Computed values

When Y2Ir2In [C2/c] is calculated with DFT (r2SCAN), the states at the Fermi level is 0.72 per eV per atom.
We ran DFT (r2SCAN) on ordered SrPt3Ge0.5Si0.5 [C2/m] and found that its states at the Fermi level is 0.27 per eV per atom.